{"compound": "OH-terminated α-cristobalite SiO2(101) with 4.9 OH nm⁻² as single silanols", "system": "reaction O-AlMe2* + H2O2 → O-AlMe(OMe)* + H2O (oxidant's insertion; following O-H* + AlMe3 → O-AlMe2* + CH4; the grafted Al is bonded to one O and one OH of the surface), in-plane supercell area of 1.63 nm²", "method": "r2SCAN+rVV10", "change in the cell's outward dipole (after the step, with any gaseous product gone, from the surface before the step) [e Å]": 0.05}